Computed values

crystal	space group	functional	result
B2NP	R3m, No. 160	SevenNet-0 (machine-learned potential)	single-crystal elastic constant C44 87.21 GPa
ordered In0.8Ga0.2P0.6As0.4	R3m, No. 160	GFN1-xTB (tight binding)	single-crystal elastic constant C44 19.30 GPa; ν_VRH 0.347; H_V (empirical estimate) 3.231 GPa; speed of sound (longitudinal, polycrystalline) 4.300 km/s; transverse wave speed c_T in a polycrystalline solid 2.082 km/s; elastic Debye temperature θ_D 235.2 K
CdCl2	R-3m	PET-OMAD-S+D3(BJ) (machine-learned potential)	single-crystal elastic constant C44 8.07 GPa; ν_VRH 0.297
Sr2CdFeO4	I4/mmm, No. 139	PET-OMat-S (machine-learned potential)	single-crystal elastic constant C44 36.29 GPa
AgCoAl	R3m, No. 160	SevenNet-l3i5 (machine-learned potential)	single-crystal elastic constant C44 39.85 GPa; ν_VRH 0.366; speed of sound (longitudinal, polycrystalline) 5.067 km/s; transverse wave speed c_T in a polycrystalline solid 2.328 km/s; elastic Debye temperature θ_D 317.2 K
ordered InP0.5Sb0.5	P4/mmm, No. 123	PET-MAD-S 1.6 (machine-learned potential)	single-crystal elastic constant C44 26.61 GPa; ν_VRH 0.272; speed of sound (longitudinal, polycrystalline) 4.158 km/s; transverse wave speed c_T in a polycrystalline solid 2.326 km/s; elastic Debye temperature θ_D 265.0 K
Ba3Zr2Te7	I4/mmm, No. 139	MACE-MPA-0 (machine-learned potential)	single-crystal elastic constant C44 12.63 GPa; ν_VRH 0.329; speed of sound (longitudinal, polycrystalline) 3.374 km/s; transverse wave speed c_T in a polycrystalline solid 1.705 km/s; elastic Debye temperature θ_D 170.1 K
Cd3S2Te	P3m1, No. 156	SevenNet-0 (machine-learned potential)	single-crystal elastic constant C44 10.49 GPa; ν_VRH 0.369; speed of sound (longitudinal, polycrystalline) 3.413 km/s; transverse wave speed c_T in a polycrystalline solid 1.557 km/s; elastic Debye temperature θ_D 169.4 K
CrHfN2	P4/mmm, No. 123	SevenNet-l3i5 (machine-learned potential)	single-crystal elastic constant C44 46.69 GPa; ν_VRH 0.360; speed of sound (longitudinal, polycrystalline) 5.784 km/s; transverse wave speed c_T in a polycrystalline solid 2.701 km/s; elastic Debye temperature θ_D 412.4 K
Fe2Co3Ni3	P-4m2, No. 115	MACE-MPA-0 (machine-learned potential)	single-crystal elastic constant C44 129.3 GPa
Al2NP	R3m	MACE-MPA-0+D3(BJ) (machine-learned potential)	single-crystal elastic constant C44 28.94 GPa
MoNbSi2	R-3m, No. 166	PET-OMat-S (machine-learned potential)	single-crystal elastic constant C44 97.94 GPa; ν_VRH 0.371; speed of sound (longitudinal, polycrystalline) 5.584 km/s; transverse wave speed c_T in a polycrystalline solid 2.526 km/s; elastic Debye temperature θ_D 334.0 K
MnNiBi2	P-3m1	SevenNet-l3i5 (machine-learned potential)	single-crystal elastic constant C44 39.17 GPa; ν_VRH 0.339; speed of sound (longitudinal, polycrystalline) 3.312 km/s; transverse wave speed c_T in a polycrystalline solid 1.636 km/s; elastic Debye temperature θ_D 196.2 K
PbZrO2Se	P4/mmm	MACE-MPA-0 (machine-learned potential)	single-crystal elastic constant C44 19.79 GPa
ordered MgS0.5Se0.5	P3m1, No. 156	MACE-MPA-0 (machine-learned potential)	single-crystal elastic constant C44 17.42 GPa; ν_VRH 0.345; speed of sound (longitudinal, polycrystalline) 5.205 km/s; transverse wave speed c_T in a polycrystalline solid 2.529 km/s; elastic Debye temperature θ_D 288.7 K
TiNb4C2N3	R3m, No. 160	PET-MAD-S 1.6 (machine-learned potential)	single-crystal elastic constant C44 150.8 GPa